{"compound": "*Mo(NH2)(PF3)5 → *Mo(NH2)(PF3)4 + *PF3 on β-Mo2N(001) (Mo/N-terminated)", "method": "rev-vdW-DF2", "remark": "this method missed its lab check", "transition-state energy relative to the adsorbed reactant [eV]": 0.74}
{"compound": "decomposition of surface-bound CH2OH to surface-bound CHOH and H on Si-terminated ZrSi2(021) (c < a < b)", "method": "RPBE//rev-vdW-DF2", "transition-state energy relative to the adsorbed reactant [eV]": 1.33}
{"compound": "the reaction Mo((CH3)3CN)2(N(CH3)2)2* → Mo((CH3)3CN)2(N(CH3)2)* + N(CH3)2* on Si-terminated tetragonal MoSi2(112) precovered with 2.4 N(CH3)2 per nm²", "system": "1.65 nm² cell", "method": "r2SCAN+rVV10//rev-vdW-DF2", "remark": "the same calculation in rev-vdW-DF2 missed its lab check on clean surfaces' barriers; the surface itself rearranges; the layer rearranges into a higher form than its reference, and a lower one may exist", "transition-state energy relative to the adsorbed reactant [eV]": 0.97, "E_TS relative to the gas-phase reactant [eV]": -1.70}
{"compound": "Ti(C6H6)2(ads) → Ti(C6H6)(ads) + C6H6(ads) on Si-terminated TiSi2(111) (C54 phase) precovered with 3.9×10¹⁴ N(CH3)2 per cm²", "system": "surface cell area 1.82 nm²", "method": "rev-vdW-DF2", "remark": "this method missed its lab check on clean surfaces' barriers; the barrier may be too high, as the path starts above the reactants' lowest state; the layer rearranges into a higher form than its reference, and a lower one may exist; the search may have missed a lower arrangement of the layer; DFT didn't follow the whole path", "transition-state energy relative to the adsorbed reactant [eV]": 2.12, "E_TS relative to the gas-phase reactant [eV]": 1.60}
{"compound": "the reaction N2H4* → NH2NH* + H* on Ir(211) precovered with 1.8 CH2CHCH2 per nm²", "system": "1.09 nm² cell", "method": "r2SCAN+rVV10//rev-vdW-DF2", "remark": "the same calculation in rev-vdW-DF2 missed its lab check on clean surfaces' barriers", "transition-state energy relative to the adsorbed reactant [eV]": 0.58, "E_TS − E(separately adsorbed products) [eV]": 1.36, "ΔE_TS relative to the clean surface (gas-phase reference for both) [eV]": 0.43}
{"compound": "surface decomposition of CO2* to CO* + O* on the Al termination of NiAl(100)", "method": "RPBE//rev-vdW-DF2", "transition-state energy relative to the adsorbed reactant [eV]": 0.68, "E_TS relative to the gas-phase reactant [eV]": -0.64}
{"compound": "reaction Al(EtCp)I2* → AlI2* + (EtCp)* on Al/Ir-terminated IrAl(110)", "method": "rev-vdW-DF2", "remark": "this method missed its lab check; an adsorbate's ring lies on the surface, and has nearly left its metal; further bonds break past the saddle", "transition-state energy relative to the adsorbed reactant [eV]": 0.70}
{"compound": "Al(CH3)3* → Al(CH3)2* + CH3* on Cl-precovered (5.9 nm⁻²) Al/Rh-terminated RhAl(110)", "system": "surface cell area 1.01 nm²", "method": "rev-vdW-DF2", "remark": "this method missed its lab check on clean surfaces' barriers; the layer rearranges into a higher form than its reference, and a lower one may exist", "transition-state energy relative to the adsorbed reactant [eV]": 0.21, "E_TS − E(separately adsorbed products) [eV]": 0.63, "E_TS relative to the gas-phase reactant [eV]": -0.69}
{"compound": "reaction Ni(cyclo[CCHCHCHCH])(Cp)* → Ni(Cp)* + cyclo[CCHCHCHCH]* on Al-terminated Ni2Al3(10-11)", "method": "optB88-vdW//rev-vdW-DF2", "remark": "the same calculation in rev-vdW-DF2 missed its lab check; the barrier may be too low, as DFT didn't follow the whole path", "transition-state energy relative to the adsorbed reactant [eV]": 0.26}
{"compound": "reaction Co(Me-amd)2* → Co(CH3NC(CH3)NCH2)(Me-amd)* + H* on Co/Si-terminated CoSi(100) precovered with 6.4 Cl per nm²", "system": "1.56 nm² cell, Me-amd: N,N'-dimethylacetamidinate", "method": "optB88-vdW//rev-vdW-DF2", "remark": "the same calculation in rev-vdW-DF2 missed its lab check on clean surfaces' barriers; the barrier may be far too high, as the path may not begin at the reactant's lowest pose; the surface itself rearranges; the layer rearranges into a higher form than its reference, and a lower one may exist; the barrier may be too low, as DFT didn't follow the whole path", "transition-state energy relative to the adsorbed reactant [eV]": 0.98, "E_TS relative to the gas-phase reactant [eV]": -1.91}
{"compound": "reaction Ni(CH2CHCH2)(Cp)* → Ni(Cp)* + CH2CHCH2* on Si-terminated NiSi2(111) precovered with 15.6 Si per nm²", "system": "surface cell area 1.15 nm²", "method": "rev-vdW-DF2", "remark": "this method missed its lab check on clean surfaces' barriers; the surface itself rearranges; the layer rearranges into a lower form than its reference; the barrier may be far too high, as the path may not begin at the reactant's lowest pose; the path may rise further; only an estimate, as no saddle converged", "transition-state energy relative to the adsorbed reactant [eV]": 0.67}
{"compound": "SiICH3* → CH3* + SiI* on Si/Ti-terminated Ti5Si3(0001)", "method": "r2SCAN+rVV10//rev-vdW-DF2", "remark": "the same calculation in rev-vdW-DF2 missed its lab check; run without spin, with rev-vdW-DF2's change with spin added; the program warned about an electronic state; the saddle has no imaginary mode on a rigid slab", "transition-state energy relative to the adsorbed reactant [eV]": 1.32}
{"compound": "reaction Mo(CH2CHCH2)Cp(CO)2* → Mo(CH2CHCH2)(CO)2* + (Cp)* on Mo(321) precovered with 6.6 CO per nm²", "system": "surface cell area 1.67 nm²", "method": "RPBE//rev-vdW-DF2", "remark": "an adsorbate's ring lies on the surface, and has nearly left its metal; the barrier may be far too high, as the path may not begin at the reactant's lowest pose; the path may rise further; only an estimate, as no saddle converged", "transition-state energy relative to the adsorbed reactant [eV]": 3.13}
{"compound": "CH3C(CH2)NC(CH2)NCH(CH2)CH2* → CH2CH(CH2)NC(CH2)NC(CH2)CH2* + H* on the Ni/Si-terminated NiSi(010) surface (lattice parameters b < a < c)", "method": "rev-vdW-DF2", "remark": "this method missed its lab check", "transition-state energy relative to the adsorbed reactant [eV]": 0.68}
{"compound": "reaction Rh(C2H4)2(acac)* → Rh(CH3C(O)CHC(CH2)O)(C2H4)2* + H* on Rh(111) precovered with 11.4 Al per nm²", "system": "1.57 nm² cell, acac: acetylacetonate", "method": "RPBE//rev-vdW-DF2", "remark": "the surface itself rearranges; it may split as it lands; the layer has a lower arrangement that the search missed; the barrier may be far too high, as the path may not begin at the reactant's lowest pose; the search may have missed a lower arrangement of the layer", "transition-state energy relative to the adsorbed reactant [eV]": 1.84}
{"compound": "the reaction Al(CH3CH(CH2)CH3)2I* → Al(CH3CH(CH2)CH3)I* + CH3CH(CH2)CH3* on Al/Cu-terminated θ-CuAl2(101)", "method": "r2SCAN+rVV10//rev-vdW-DF2", "remark": "the same calculation in rev-vdW-DF2 missed its lab check", "transition-state energy relative to the adsorbed reactant [eV]": 0.19, "E_TS relative to the gas-phase reactant [eV]": -1.51}